Crystal; Space group; Theory; Remark; ω_max(Γ) [cm-1]
LaTiNi2Zn; I-4m2; SevenNet-l3i5 (machine-learned potential); without LO-TO splitting; 211